DFT results

* MnNb3P4 (space group P-6m2): r²SCAN+rVV10 E_f -0.93 eV/atom